C$_{6}$H$_{16}$N$_{4}$O$_{6}$ in P2$_{1}$/c by r2SCAN+rVV10 => electron DOS effective mass 20 m₀, effective density of states at the conduction band edge at 300 K 2.2e+21 cm⁻³, energy offset of the second conduction band from the first 0.00 eV, m*$_{DOS}$,h 31 m₀, valence band effective density of states N$_{v}$ at 300 K 4.4e+21 cm⁻³, energy separation ΔE to the next valence band 0.00 eV
C$_{5}$H$_{3}$AgBrNO$_{3}$S in C2/c by r2SCAN+rVV10 => electron DOS effective mass 2.4 m₀, effective density of states at the conduction band edge at 300 K 9.2e+19 cm⁻³, energy offset of the second conduction band from the first 0.00 eV, hole effective mass m$_{p}$* 14 m₀, m*$_{DOS}$,h 12 m₀, valence band effective density of states N$_{v}$ at 300 K 1e+21 cm⁻³
Cu2WO4 in P-1 by r2SCAN meta-GGA => electron DOS effective mass 5.9 m₀, effective density of states at the conduction band edge at 300 K 3.6e+20 cm⁻³, energy offset of the second conduction band from the first 0.00 eV, hole effective mass m$_{p}$* 9.4 m₀, m*$_{DOS}$,h 8.7 m₀, valence band effective density of states N$_{v}$ at 300 K 6.5e+20 cm⁻³
C4H8Cl2GeO2 in C2/c by r2SCAN+rVV10 => electron DOS effective mass 2.9 m₀, effective density of states at the conduction band edge at 300 K 1.3e+20 cm⁻³, energy offset of the second conduction band from the first 0.08 eV, hole effective mass m$_{p}$* 2.2 m₀, m*$_{DOS}$,h 3.7 m₀, valence band effective density of states N$_{v}$ at 300 K 1.8e+20 cm⁻³
FeLi$_{3}$HP$_{2}$O$_{8}$ in P$\bar{1}$ by r2SCAN+U => electron DOS effective mass 30 m₀, effective density of states at the conduction band edge at 300 K 4.2e+21 cm⁻³, E(next same-spin CB) − E(lowest CB) 0.05 eV, m*$_{DOS}$,h 29 m₀, valence band effective density of states N$_{v}$ at 300 K 4e+21 cm⁻³, splitting between the top valence band and the next same-spin band 1.23 eV
sodium lithium cerium chloride NaLi2CeCl6 in R3, no. 146 by r2SCAN+U => electron DOS effective mass 42 m₀, effective density of states at the conduction band edge at 300 K 6.8e+21 cm⁻³, E(next same-spin CB) − E(lowest CB) 0.00 eV, separation between E$_{c}$↑ and E$_{c}$↓ 0.83 eV, m*$_{DOS}$,h 29 m₀, valence band effective density of states N$_{v}$ at 300 K 3.9e+21 cm⁻³
C13H13NO6 in P-1 by r2SCAN+rVV10 => electron DOS effective mass 9.1 m₀, effective density of states at the conduction band edge at 300 K 6.9e+20 cm⁻³, energy offset of the second conduction band from the first 0.08 eV, hole effective mass m$_{p}$* 3.9 m₀, m*$_{DOS}$,h 3.9 m₀, valence band effective density of states N$_{v}$ at 300 K 1.9e+20 cm⁻³
NiVBr6 in P-31m by r2SCAN+U+rVV10 => electron DOS effective mass 5.7 m₀, effective density of states at the conduction band edge at 300 K 3.4e+20 cm⁻³, E(next same-spin CB) − E(lowest CB) 0.00 eV, separation between E$_{c}$↑ and E$_{c}$↓ 1.19 eV, hole effective mass m$_{p}$* 1.7 m₀, m*$_{DOS}$,h 2.2 m₀
Ga$_{2}$BaO$_{3}$S in Imm2 by r2SCAN meta-GGA => electron DOS effective mass 0.36 m₀, effective density of states at the conduction band edge at 300 K 5.5e+18 cm⁻³, energy offset of the second conduction band from the first 1.73 eV, hole effective mass m$_{p}$* 5.9 m₀, m*$_{DOS}$,h 12 m₀, valence band effective density of states N$_{v}$ at 300 K 1e+21 cm⁻³
PbHfV$_{2}$O$_{8}$ (lead hafnium vanadium oxide) in P$\bar{3}$m1 by r2SCAN meta-GGA => electron DOS effective mass 5.7 m₀, effective density of states at the conduction band edge at 300 K 3.5e+20 cm⁻³, energy offset of the second conduction band from the first 0.00 eV, hole effective mass m$_{p}$* 1.9 m₀, m*$_{DOS}$,h 5.9 m₀, valence band effective density of states N$_{v}$ at 300 K 3.6e+20 cm⁻³
CoP2 in P21/c by r2SCAN meta-GGA => electron DOS effective mass 5.6 m₀, effective density of states at the conduction band edge at 300 K 3.3e+20 cm⁻³, energy offset of the second conduction band from the first 0.00 eV, hole effective mass m$_{p}$* 0.61 m₀, m*$_{DOS}$,h 0.81 m₀, valence band effective density of states N$_{v}$ at 300 K 1.8e+19 cm⁻³
SrYCuS$_{3}$ (strontium yttrium copper sulfide) in Pnma by r2SCAN meta-GGA => electron DOS effective mass 0.72 m₀, effective density of states at the conduction band edge at 300 K 1.5e+19 cm⁻³, energy offset of the second conduction band from the first 0.29 eV, hole effective mass m$_{p}$* 1.1 m₀, m*$_{DOS}$,h 1.3 m₀, valence band effective density of states N$_{v}$ at 300 K 3.9e+19 cm⁻³
C$_{6}$H$_{2}$N$_{3}$O$_{7}$Tl in P2$_{1}$/c by r2SCAN+rVV10 => electron DOS effective mass 3.5 m₀, effective density of states at the conduction band edge at 300 K 1.6e+20 cm⁻³, energy offset of the second conduction band from the first 0.00 eV, hole effective mass m$_{p}$* 7.0 m₀, m*$_{DOS}$,h 8.4 m₀, valence band effective density of states N$_{v}$ at 300 K 6.1e+20 cm⁻³
BaAcNpO$_{6}$ (barium actinium neptunium oxide) in P$\bar{3}$1c by r2SCAN meta-GGA => electron DOS effective mass 48 m₀, effective density of states at the conduction band edge at 300 K 8.3e+21 cm⁻³, energy offset of the second conduction band from the first 0.00 eV, hole effective mass m$_{p}$* 2.2 m₀, m*$_{DOS}$,h 4.5 m₀, valence band effective density of states N$_{v}$ at 300 K 2.4e+20 cm⁻³
K$_{2}$RuN$_{3}$O$_{5}$Cl$_{3}$ in P2$_{1}$/m by r2SCAN meta-GGA => electron DOS effective mass 7.7 m₀, effective density of states at the conduction band edge at 300 K 5.4e+20 cm⁻³, energy offset of the second conduction band from the first 0.01 eV, hole effective mass m$_{p}$* 8.8 m₀, m*$_{DOS}$,h 11 m₀, valence band effective density of states N$_{v}$ at 300 K 9.2e+20 cm⁻³
spinel ZnIn2O4 in Fd-3m by r2SCAN meta-GGA => electron DOS effective mass 0.22 m₀, effective density of states at the conduction band edge at 300 K 2.5e+18 cm⁻³, energy offset of the second conduction band from the first 3.58 eV, hole effective mass m$_{p}$* 5.2 m₀, m*$_{DOS}$,h 26 m₀, valence band effective density of states N$_{v}$ at 300 K 3.2e+21 cm⁻³